r²SCAN+U+rVV10 run on Cs3Cu2CdBr9 [P-3m1] finished: color coordinate L* = 21, a* coordinate in CIELAB color space = 12, CIELAB yellow-blue coordinate b* = -23, CIELAB chroma C* = 26